Calculated properties

We ran DFT (LDA) on the v(Zn)× defect (site 1 of 5) in monoclinic zinc(II) sulfide (ZnS) (Cm) (30-atom host supercell) and found that its total spin moment per cell is 0.078 Bohr magnetons and its maximum local spin moment is 0.013 Bohr magnetons.
We ran DFT (PBEsol) on Au substituting for Co in CoAl2O4 (Fd-3m) (1 in 4) (remark: doubtful: the moment doesn't fit the electron count, so bands are partly filled on this k-mesh) and found that its total spin moment per cell is 2.535 Bohr magnetons and its maximum local spin moment is 2.571 Bohr magnetons.
We ran DFT (PBE) on the Sn(Al) defect (site 4 of 4) in monoclinic GaAl4As3Sb2 (Cm) (substituted fraction x = 1/12) (remark: doubtful) and found that its total spin moment per cell is 0.094 Bohr magnetons and its maximum local spin moment is 0.013 Bohr magnetons.
We ran mBJ on the Si(N) defect (next to 2 In, 2 Sc and 2 Y) in orthorhombic yttrium scandium indium nitride Y2ScInN4 (Pmmm) (substituted fraction x = 1/16) and found that its total spin moment per cell is 1 Bohr magnetons and its maximum local spin moment is 0.264 Bohr magnetons.
We ran HSE03 on a neutral Ga vacancy in a sheet of InGaSe2 (48-atom cell) (remark: doubtful) and found that its total spin moment per cell is 1 Bohr magnetons.
We ran DFT (PBE) on the Ge(Sb) defect in cubic sodium orthoantimonate (Na3SbO4) (P-43n) (substituted fraction x = 1/4) and found that its total spin moment per cell is 1 Bohr magnetons and its maximum local spin moment is 0.244 Bohr magnetons.
We ran DFT (r2SCAN) on Ga substituting for Ge (4-fold site) in γ-Ge3N4 (Fd-3m) (1 in 12) and found that its total spin moment per cell is 0.977 Bohr magnetons and its maximum local spin moment is 0.093 Bohr magnetons.
We ran DFT (LDA) on the Ge(Sb) defect in rhombohedral antimony triiodide (doped at 1 in 8, biaxially strained by -0.5% in the (0001) plane) (remark: doubtful) and found that its total spin moment per cell is 0.004 Bohr magnetons and its maximum local spin moment is 0.000 Bohr magnetons.
We ran AM05 on the Sb(Ge) defect (site 5 of 5) in monoclinic germanium carbide (GeC) (Cm) (substituted fraction x = 1/15) (remark: doubtful) and found that its total spin moment per cell is 0.003 Bohr magnetons and its maximum local spin moment is 0.000 Bohr magnetons.
When the v(S)× defect (site 1 of 3) in trigonal Mo4S3Se4Te (P3m1) (48-atom host supercell) is calculated with PBE+D3(BJ) (remark: doubtful), the total spin moment per cell is 0.124 Bohr magnetons and the maximum local spin moment is 0.031 Bohr magnetons.
We ran rSCAN on the Te(Cl) defect in cubic cesium hexachlororhenate (Cs2ReCl6) (Fm-3m) (substituted fraction x = 1/24) and found that its total spin moment per cell is 11 Bohr magnetons and its maximum local spin moment is 2.432 Bohr magnetons.
When a neutral Si vacancy in GeSiO4 (P-421m) (24-atom cell) is calculated with DFT (LDA) (remark: doubtful: the moment doesn't fit the electron count, so bands are partly filled on this k-mesh), the total spin moment per cell is 3.088 Bohr magnetons and the maximum local spin moment is 0.461 Bohr magnetons.